1. cobalt disilicide, film, in (111) orientation,, thickness of about 9 Å, with substitution of the outermost Si by Ta: r2SCAN near-Fermi-level density of states (DOS, window half-width ≈ 0.2 eV) 0.432 states/eV per atom
2. Zr<sub>2</sub>AlN MAX phase (10-10), t<sub>film</sub> = 8.5 Å: PBEsol near-Fermi-level density of states (DOS, window half-width ≈ 0.2 eV) 0.708 states/eV per atom
3. CoCuAl (space group F-43m): PBE near-Fermi-level density of states (DOS, window half-width ≈ 0.2 eV) 0.964 states/eV per atom, average v<sub>F</sub> 2.724 10⁵ m/s, spin polarization around the Fermi energy -38.39 %, maximum atom-resolved spin moment 0.654 μ_B
4. B2 AlRu (110) (space group Pm-3m), t<sub>film</sub> = 6.3 Å: PBE near-Fermi-level density of states (DOS, window half-width ≈ 0.2 eV) 0.934 states/eV per atom
5. D022 titanium trialuminide (100) (space group I4/mmm), t<sub>film</sub> = 7.6 Å: r2SCAN near-Fermi-level density of states (DOS, window half-width ≈ 0.2 eV) 0.661 states/eV per atom
6. CaAg (100) (space group Cmcm), t<sub>film</sub> = 8.2 Å: r2SCAN+rVV10 (remark: doubtful) near-Fermi-level density of states (DOS, window half-width ≈ 0.2 eV) 0.617 states/eV per atom
7. PdAg<sub>3</sub> (100) (space group I4/mmm), t<sub>film</sub> = 10.3 Å: LDA near-Fermi-level density of states (DOS, window half-width ≈ 0.2 eV) 0.293 states/eV per atom
8. rutile vanadium dioxide (space group P4<sub>2</sub>/mnm): PBE near-Fermi-level density of states (DOS, window half-width ≈ 0.2 eV) 0.509 states/eV per atom, spin polarization around the Fermi energy 96.34 %, maximum atom-resolved spin moment 0.833 μ_B
9. BaPtSi (space group P213), (001) surface, 13.3 Å film: PBE near-Fermi-level density of states (DOS, window half-width ≈ 0.2 eV) 0.427 states/eV per atom
10. ordered W<sub>0.5</sub>Mo<sub>0.5</sub>Si<sub>2</sub> (110) (space group Cmme), t<sub>film</sub> = 3.9 Å: PBEsol near-Fermi-level density of states (DOS, window half-width ≈ 0.2 eV) 0.682 states/eV per atom
11. ordered Zr<sub>0.5</sub>Ti<sub>0.5</sub>Si<sub>0.5</sub>Ge<sub>0.5</sub> (space group P2<sub>1</sub>/m): PBE near-Fermi-level density of states (DOS, window half-width ≈ 0.2 eV) 0.366 states/eV per atom
12. C11b niobium disilicide (001), t<sub>film</sub> = 12.2 Å: PBEsol near-Fermi-level density of states (DOS, window half-width ≈ 0.2 eV) 0.358 states/eV per atom